Calculated properties

compound, space group, theory, result
TaCuFr2S4, "Fddd, #70", r2SCAN+rVV10, abs(C_Q) for S 6.58 MHz; S NQR frequency ν_NQR (highest line) 3.36 MHz
MgSrBaSb2, "Cmc21, #36", r2SCAN+rVV10, abs(C_Q) for Sr 23.4 MHz; Sr NQR frequency ν_NQR (highest line) 3.89 MHz; magnesium electric field gradient (V_zz) -0.75 ×10²¹ V/m²; η of the EFG at Mg 0.96; abs(C_Q) for Mg 3.60 MHz; Mg NQR frequency ν_NQR (highest line) 0.959 MHz
CsCuCo2Cl8, R-3, r2SCAN+U+rVV10, abs(C_Q) for Cu 2.19 MHz; Cu NQR frequency ν_NQR (highest line) 1.09 MHz; cobalt electric field gradient (V_zz) 0.27 ×10²¹ V/m²; η of the EFG at Co 0.00; abs(C_Q) for Co 2.77 MHz; Co NQR frequency ν_NQR (highest line) 0.593 MHz
Pa2NHSe2, "Ibam, #72", r2SCAN meta-GGA, abs(C_Q) for H 0.0053 MHz; H NQR frequency ν_NQR (highest line) 0.0041 MHz; selenium electric field gradient (V_zz) -1.84 ×10²¹ V/m²; η of the EFG at Se 0.46
OsTa2B2, "P4/mnc, #128", r2SCAN meta-GGA, abs(C_Q) for B 0.342 MHz; B NQR frequency ν_NQR (highest line) 0.172 MHz
Ba2YbReO6, Fm-3m, r2SCAN meta-GGA, abs(C_Q) for O 2.00 MHz; O NQR frequency ν_NQR (highest line) 0.601 MHz
KLiCo2Cl6, C2/c, r2SCAN+U+rVV10, abs(C_Q) for Li 0.107 MHz; Li NQR frequency ν_NQR (highest line) 0.060 MHz; cobalt electric field gradient (V_zz) 2.00 ×10²¹ V/m²; η of the EFG at Co 0.69; abs(C_Q) for Co 20.3 MHz; Co NQR frequency ν_NQR (highest line) 4.14 MHz
C2H10N2O6P2Zn2, "P21/c, #14", r2SCAN+rVV10, abs(C_Q) for Zn 7.62 MHz; Zn NQR frequency ν_NQR (highest line) 2.26 MHz; carbon electric field gradient (V_zz) 2.85 ×10²¹ V/m²; η of the EFG at C 0.37; phosphorus electric field gradient (V_zz) -1.31 ×10²¹ V/m²; η of the EFG at P 0.50